First-principles data

| formula | symmetry | system | theory | remark | result |
|---|---|---|---|---|---|
| Hf4SnC2As | P-6m2, hexagonal | - | DFT (PBEsol) | doubtful: the average over energy may be far from the value at the Fermi level itself, and can even change the other way | density of states within about 0.4 eV of the Fermi level 0.338 states/eV per atom |
| Fe2MnSnN | P4/mmm, tetragonal | Ga-for-Sn substitution, 25% Ga doping | SOGGA | doubtful | density of states within about 0.4 eV of the Fermi level 1.043 states/eV per atom; spin polarisation near the Fermi level -25.61 %; net spin moment of the cell 11.25 μB |